{"formula": "Lu₂Pt", "sg": "No. 62", "case": "at the r2SCAN equilibrium geometry, lattice constants ordered b < a < c", "xc": "r²SCAN + SOC + Boltzmann transport with a constant mean free path", "remark": "the same calculation in r2SCAN missed its lab check; a component's sign depends on the scattering that is assumed; so anisotropic that a polycrystal's value can lie far from the mean", "ordinary weak-field Hall coefficient at 295 K (negative if electron-like) (field along a) [×10⁻¹⁰ m³/C]": 0.053, "ordinary weak-field Hall coefficient at 295 K (negative if electron-like) (field along b) [×10⁻¹⁰ m³/C]": -6.89, "ordinary weak-field Hall coefficient at 295 K (negative if electron-like) (field along c) [×10⁻¹⁰ m³/C]": 0.251, "ordinary weak-field Hall coefficient at 295 K (negative if electron-like) (averaged over directions) [×10⁻¹⁰ m³/C]": -2.19}
{"formula": "Ir₄Si₅", "sg": "No. 11", "case": "at the r2SCAN equilibrium geometry, lattice constants ordered b < a < c", "xc": "HSE06 + Boltzmann transport with a constant mean free path", "remark": "the same calculation in r2SCAN missed its lab check; so anisotropic that a polycrystal's value can lie far from the mean", "ordinary weak-field Hall coefficient at 295 K (negative if electron-like) (averaged over directions) [×10⁻¹⁰ m³/C]": -5.70}
{"formula": "BaPtGe₃", "sg": "No. 107", "case": "structure optimized with r2SCAN", "xc": "HSE06 + Boltzmann transport with a constant relaxation time", "remark": "the same calculation in r2SCAN missed its lab check on Hall coefficients for a constant mean free path; a component's sign depends on the scattering that is assumed", "ordinary weak-field Hall coefficient at 295 K (negative if electron-like) (field along a) [×10⁻¹⁰ m³/C]": 2.69, "ordinary weak-field Hall coefficient at 295 K (negative if electron-like) (field along c) [×10⁻¹⁰ m³/C]": 5.66, "ordinary weak-field Hall coefficient at 295 K (negative if electron-like) (averaged over directions) [×10⁻¹⁰ m³/C]": 3.68}
{"formula": "NbRhSi", "sg": "No. 62", "case": "at the r2SCAN equilibrium geometry, lattice constants ordered b < a < c", "xc": "r²SCAN + Boltzmann transport with a constant relaxation time", "remark": "this method missed its lab check on Hall coefficients for a constant mean free path; the mean Hall coefficient's sign depends on the scattering that is assumed", "ordinary weak-field Hall coefficient at 295 K (negative if electron-like) (field along a) [×10⁻¹⁰ m³/C]": -2.57, "ordinary weak-field Hall coefficient at 295 K (negative if electron-like) (field along b) [×10⁻¹⁰ m³/C]": 0.022, "ordinary weak-field Hall coefficient at 295 K (negative if electron-like) (field along c) [×10⁻¹⁰ m³/C]": -19.0, "ordinary weak-field Hall coefficient at 295 K (negative if electron-like) (averaged over directions) [×10⁻¹⁰ m³/C]": -7.17}
{"formula": "CsCl-type LaIn", "sg": "No. 221", "case": "structure optimized with r2SCAN", "xc": "LAK + Boltzmann transport with a constant relaxation time", "remark": "the same calculation in r2SCAN missed its lab check on Hall coefficients for a constant mean free path; the lattice has imaginary phonons at 295 K in one or more functionals; the mean Hall coefficient's sign depends on the scattering that is assumed", "ordinary weak-field Hall coefficient at 295 K (negative if electron-like) [×10⁻¹⁰ m³/C]": -12.3}
{"formula": "Zr₂Ni₁₂P₇", "sg": "No. 174", "case": "structure optimized with r2SCAN", "xc": "r²SCAN + Boltzmann transport with a constant mean free path", "remark": "this method missed its lab check; the mean Hall coefficient's sign depends on the scattering that is assumed; the bands' parts of the mean Hall coefficient nearly cancel, so unequal scattering could change even its sign; so anisotropic that a polycrystal's value can lie far from the mean", "ordinary weak-field Hall coefficient at 295 K (negative if electron-like) (field along a) [×10⁻¹⁰ m³/C]": 4.58, "ordinary weak-field Hall coefficient at 295 K (negative if electron-like) (field along c) [×10⁻¹⁰ m³/C]": -17.4, "ordinary weak-field Hall coefficient at 295 K (negative if electron-like) (averaged over directions) [×10⁻¹⁰ m³/C]": -2.73}
{"formula": "TaNiB", "sg": "No. 63", "case": "r2SCAN-optimized geometry with lattice parameters c < a < b", "xc": "PBEsol + Boltzmann transport with a constant relaxation time", "remark": "the same calculation in r2SCAN missed its lab check on Hall coefficients for a constant mean free path; a component's sign depends on the scattering that is assumed; so anisotropic that a polycrystal's value can lie far from the mean", "ordinary weak-field Hall coefficient at 295 K (negative if electron-like) (field along a) [×10⁻¹⁰ m³/C]": 2.56, "ordinary weak-field Hall coefficient at 295 K (negative if electron-like) (field along b) [×10⁻¹⁰ m³/C]": -0.366, "ordinary weak-field Hall coefficient at 295 K (negative if electron-like) (field along c) [×10⁻¹⁰ m³/C]": -0.351, "ordinary weak-field Hall coefficient at 295 K (negative if electron-like) (averaged over directions) [×10⁻¹⁰ m³/C]": 0.614}
{"formula": "Y3Ni4B4C3", "sg": "I4/mmm", "case": "r2SCAN structure", "xc": "PBEsol + Boltzmann transport with a constant mean free path", "remark": "the same calculation in r2SCAN missed its lab check", "ordinary weak-field Hall coefficient at 295 K (negative if electron-like) (field along a) [×10⁻¹⁰ m³/C]": -4.96, "ordinary weak-field Hall coefficient at 295 K (negative if electron-like) (field along c) [×10⁻¹⁰ m³/C]": -6.73, "ordinary weak-field Hall coefficient at 295 K (negative if electron-like) (averaged over directions) [×10⁻¹⁰ m³/C]": -5.55}
{"formula": "TaMo₂B₂", "sg": "No. 127", "case": "structure optimized with r2SCAN", "xc": "LAK + Boltzmann transport with a constant relaxation time", "remark": "the same calculation in r2SCAN missed its lab check on Hall coefficients for a constant mean free path", "ordinary weak-field Hall coefficient at 295 K (negative if electron-like) (field along a) [×10⁻¹⁰ m³/C]": -2.90, "ordinary weak-field Hall coefficient at 295 K (negative if electron-like) (field along c) [×10⁻¹⁰ m³/C]": -4.02, "ordinary weak-field Hall coefficient at 295 K (negative if electron-like) (averaged over directions) [×10⁻¹⁰ m³/C]": -3.28}
{"formula": "MoTe2", "sg": "P21/m", "case": "r2SCAN structure, axes b < a < c", "xc": "PBEsol + Boltzmann transport with a constant mean free path", "remark": "the same calculation in r2SCAN missed its lab check; without dispersion, so weakly bound layers or chains may lie too far apart; so anisotropic that a polycrystal's value can lie far from the mean", "ordinary weak-field Hall coefficient at 295 K (negative if electron-like) (averaged over directions) [×10⁻¹⁰ m³/C]": -34.0}
{"formula": "SrNiGe₂", "sg": "No. 63", "case": "r2SCAN-optimized geometry with lattice parameters c < a < b", "xc": "r²SCAN + Boltzmann transport with a constant relaxation time", "remark": "this method missed its lab check on Hall coefficients for a constant mean free path; a component's sign depends on the scattering that is assumed; so anisotropic that a polycrystal's value can lie far from the mean", "ordinary weak-field Hall coefficient at 295 K (negative if electron-like) (field along a) [×10⁻¹⁰ m³/C]": 3.34, "ordinary weak-field Hall coefficient at 295 K (negative if electron-like) (field along b) [×10⁻¹⁰ m³/C]": 0.430, "ordinary weak-field Hall coefficient at 295 K (negative if electron-like) (field along c) [×10⁻¹⁰ m³/C]": 0.320, "ordinary weak-field Hall coefficient at 295 K (negative if electron-like) (averaged over directions) [×10⁻¹⁰ m³/C]": 1.36}
{"formula": "BaGaGe", "sg": "No. 194", "case": "structure optimized with r2SCAN", "xc": "r²SCAN + SOC + Boltzmann transport with a constant relaxation time", "remark": "the same calculation in r2SCAN missed its lab check on Hall coefficients for a constant mean free path; a component's sign depends on the scattering that is assumed", "ordinary weak-field Hall coefficient at 295 K (negative if electron-like) (field along a) [×10⁻¹⁰ m³/C]": 0.977, "ordinary weak-field Hall coefficient at 295 K (negative if electron-like) (field along c) [×10⁻¹⁰ m³/C]": -14.4, "ordinary weak-field Hall coefficient at 295 K (negative if electron-like) (averaged over directions) [×10⁻¹⁰ m³/C]": -4.13}
{"formula": "Cu3Ti-type Cu₃Sn", "case": "r²SCAN geometry, a < c < b setting", "xc": "LAK + Boltzmann transport with a constant mean free path", "remark": "the same calculation in r2SCAN missed its lab check", "ordinary weak-field Hall coefficient at 295 K (negative if electron-like) (field along a) [×10⁻¹⁰ m³/C]": 0.805, "ordinary weak-field Hall coefficient at 295 K (negative if electron-like) (field along b) [×10⁻¹⁰ m³/C]": 1.14, "ordinary weak-field Hall coefficient at 295 K (negative if electron-like) (field along c) [×10⁻¹⁰ m³/C]": 1.65, "ordinary weak-field Hall coefficient at 295 K (negative if electron-like) (averaged over directions) [×10⁻¹⁰ m³/C]": 1.20}
{"formula": "La₁₁Ni₄In₉", "sg": "No. 65", "case": "r2SCAN-optimized geometry with lattice parameters c < a < b", "xc": "HSE06 + Boltzmann transport with a constant mean free path", "remark": "the same calculation in r2SCAN missed its lab check; the mean Hall coefficient's sign depends on the scattering that is assumed; may not be converged; so anisotropic that a polycrystal's value can lie far from the mean", "ordinary weak-field Hall coefficient at 295 K (negative if electron-like) (field along a) [×10⁻¹⁰ m³/C]": -0.735, "ordinary weak-field Hall coefficient at 295 K (negative if electron-like) (field along b) [×10⁻¹⁰ m³/C]": -2.67, "ordinary weak-field Hall coefficient at 295 K (negative if electron-like) (field along c) [×10⁻¹⁰ m³/C]": 21.2, "ordinary weak-field Hall coefficient at 295 K (negative if electron-like) (averaged over directions) [×10⁻¹⁰ m³/C]": 5.94}
{"formula": "Zr₃Cu₄Si₆", "sg": "No. 139", "case": "structure optimized with r2SCAN", "xc": "r²SCAN + Boltzmann transport with a constant mean free path", "remark": "this method missed its lab check; so anisotropic that a polycrystal's value can lie far from the mean", "ordinary weak-field Hall coefficient at 295 K (negative if electron-like) (field along a) [×10⁻¹⁰ m³/C]": 4.47, "ordinary weak-field Hall coefficient at 295 K (negative if electron-like) (field along c) [×10⁻¹⁰ m³/C]": 1.74, "ordinary weak-field Hall coefficient at 295 K (negative if electron-like) (averaged over directions) [×10⁻¹⁰ m³/C]": 3.56}
{"formula": "Bi4I", "sg": "C2/m", "case": "r2SCAN structure, axes b < c < a", "xc": "PBEsol + Boltzmann transport with a constant relaxation time", "remark": "the same calculation in r2SCAN missed its lab check on Hall coefficients for a constant mean free path; without dispersion, so weakly bound layers or chains may lie too far apart; the mean Hall coefficient's sign depends on the scattering that is assumed; so anisotropic that a polycrystal's value can lie far from the mean", "ordinary weak-field Hall coefficient at 295 K (negative if electron-like) (averaged over directions) [×10⁻¹⁰ m³/C]": -7.10}
{"formula": "SrNiGe", "sg": "No. 62", "case": "at the r2SCAN equilibrium geometry, lattice constants ordered b < a < c", "xc": "r²SCAN + SOC + Boltzmann transport with a constant mean free path", "remark": "the same calculation in r2SCAN missed its lab check; so anisotropic that a polycrystal's value can lie far from the mean", "ordinary weak-field Hall coefficient at 295 K (negative if electron-like) (field along a) [×10⁻¹⁰ m³/C]": -1.39, "ordinary weak-field Hall coefficient at 295 K (negative if electron-like) (field along b) [×10⁻¹⁰ m³/C]": -2.17, "ordinary weak-field Hall coefficient at 295 K (negative if electron-like) (field along c) [×10⁻¹⁰ m³/C]": -5.04, "ordinary weak-field Hall coefficient at 295 K (negative if electron-like) (averaged over directions) [×10⁻¹⁰ m³/C]": -2.87}
{"formula": "Pd₅SnP", "sg": "No. 123", "case": "structure optimized with r2SCAN", "xc": "r²SCAN + SOC + Boltzmann transport with a constant relaxation time", "remark": "the same calculation in r2SCAN missed its lab check on Hall coefficients for a constant mean free path; the mean Hall coefficient's sign depends on the scattering that is assumed", "ordinary weak-field Hall coefficient at 295 K (negative if electron-like) (field along a) [×10⁻¹⁰ m³/C]": 2.19, "ordinary weak-field Hall coefficient at 295 K (negative if electron-like) (field along c) [×10⁻¹⁰ m³/C]": -0.387, "ordinary weak-field Hall coefficient at 295 K (negative if electron-like) (averaged over directions) [×10⁻¹⁰ m³/C]": 1.33}
{"formula": "Lu₄Ni₁₃C₄", "sg": "No. 65", "case": "r2SCAN-optimized geometry with lattice parameters c < a < b", "xc": "HSE06 + Boltzmann transport with a constant mean free path", "remark": "the same calculation in r2SCAN missed its lab check; a component's sign depends on the scattering that is assumed", "ordinary weak-field Hall coefficient at 295 K (negative if electron-like) (field along a) [×10⁻¹⁰ m³/C]": -1.16, "ordinary weak-field Hall coefficient at 295 K (negative if electron-like) (field along b) [×10⁻¹⁰ m³/C]": 3.78, "ordinary weak-field Hall coefficient at 295 K (negative if electron-like) (field along c) [×10⁻¹⁰ m³/C]": -0.973, "ordinary weak-field Hall coefficient at 295 K (negative if electron-like) (averaged over directions) [×10⁻¹⁰ m³/C]": 0.548}
{"formula": "TaNiTe₂", "sg": "No. 53", "case": "crystal structure from r²SCAN, lattice constants ordered c < b < a", "xc": "r²SCAN + Boltzmann transport with a constant relaxation time", "remark": "this method missed its lab check on Hall coefficients for a constant mean free path; without dispersion, so weakly bound layers or chains may lie too far apart; so anisotropic that a polycrystal's value can lie far from the mean", "ordinary weak-field Hall coefficient at 295 K (negative if electron-like) (field along a) [×10⁻¹⁰ m³/C]": -9.19, "ordinary weak-field Hall coefficient at 295 K (negative if electron-like) (field along b) [×10⁻¹⁰ m³/C]": 5.07, "ordinary weak-field Hall coefficient at 295 K (negative if electron-like) (field along c) [×10⁻¹⁰ m³/C]": -15.1, "ordinary weak-field Hall coefficient at 295 K (negative if electron-like) (averaged over directions) [×10⁻¹⁰ m³/C]": -6.41}
{"formula": "HfVP", "sg": "No. 62", "case": "at the r2SCAN equilibrium geometry, lattice constants ordered b < a < c", "xc": "PBEsol + Boltzmann transport with a constant relaxation time", "remark": "the same calculation in r2SCAN missed its lab check on Hall coefficients for a constant mean free path; a component's sign depends on the scattering that is assumed", "ordinary weak-field Hall coefficient at 295 K (negative if electron-like) (field along a) [×10⁻¹⁰ m³/C]": -0.418, "ordinary weak-field Hall coefficient at 295 K (negative if electron-like) (field along b) [×10⁻¹⁰ m³/C]": -1.70, "ordinary weak-field Hall coefficient at 295 K (negative if electron-like) (field along c) [×10⁻¹⁰ m³/C]": -5.78, "ordinary weak-field Hall coefficient at 295 K (negative if electron-like) (averaged over directions) [×10⁻¹⁰ m³/C]": -2.63}
{"formula": "LaPdSn", "sg": "No. 189", "case": "structure optimized with r2SCAN", "xc": "HSE06 + Boltzmann transport with a constant mean free path", "remark": "the same calculation in r2SCAN missed its lab check; so anisotropic that a polycrystal's value can lie far from the mean", "ordinary weak-field Hall coefficient at 295 K (negative if electron-like) (field along a) [×10⁻¹⁰ m³/C]": 5.24, "ordinary weak-field Hall coefficient at 295 K (negative if electron-like) (field along c) [×10⁻¹⁰ m³/C]": -36.8, "ordinary weak-field Hall coefficient at 295 K (negative if electron-like) (averaged over directions) [×10⁻¹⁰ m³/C]": -8.77}
{"formula": "La2Ru3Ge5", "sg": "Ibam", "case": "r2SCAN structure, axes c < a < b", "xc": "r²SCAN + Boltzmann transport with a constant mean free path", "remark": "this method missed its lab check; the bands' parts of the mean Hall coefficient nearly cancel, so unequal scattering could change even its sign; so anisotropic that a polycrystal's value can lie far from the mean", "ordinary weak-field Hall coefficient at 295 K (negative if electron-like) (field along a) [×10⁻¹⁰ m³/C]": 5.47, "ordinary weak-field Hall coefficient at 295 K (negative if electron-like) (field along b) [×10⁻¹⁰ m³/C]": 58.8, "ordinary weak-field Hall coefficient at 295 K (negative if electron-like) (field along c) [×10⁻¹⁰ m³/C]": -4.42, "ordinary weak-field Hall coefficient at 295 K (negative if electron-like) (averaged over directions) [×10⁻¹⁰ m³/C]": 20.0}
{"formula": "Nb2PdS6", "sg": "C2/m", "case": "r2SCAN structure, axes b < c < a", "xc": "LAK + Boltzmann transport with a constant relaxation time", "remark": "the same calculation in r2SCAN missed its lab check on Hall coefficients for a constant mean free path; without dispersion, so weakly bound layers or chains may lie too far apart; its Fermi surface is small, so slight doping could change this greatly; it has a gap, or nearly one, in some functional, so may be no metal; the mean Hall coefficient's sign depends on the scattering that is assumed; so anisotropic that a polycrystal's value can lie far from the mean; numerically unsure, as it hardly conducts in one direction", "ordinary weak-field Hall coefficient at 295 K (negative if electron-like) (averaged over directions) [×10⁻¹⁰ m³/C]": 260}